ZrSiO$_{4}$ (space group I$\bar{4}$m2)
functional: rSCAN
remark: doubtful: it includes the strain energy of another functional's geometry
formation energy: -3.08 eV/atom
experiment: ZrSiO4 (phase not stated): formation enthalpy = -2034.7 kJ/mol (298 K)

YN (yttrium nitride) (space group P6$_{3}$/mmc)
functional: PBEsol
lowest optical phonon at the zone centre (negative if imaginary): 120.3 cm⁻¹

Mg3NBi (space group Pm-3m), at 10 GPa
functional: PBEsol
remark: without LO-TO splitting
highest zone-center phonon frequency: 520 cm-1

intermetallic Pt$_{3}$Au$_{2}$Cu (space group P$\bar{3}$m1)
functional: HSE06
formation energy: -0.07 eV/atom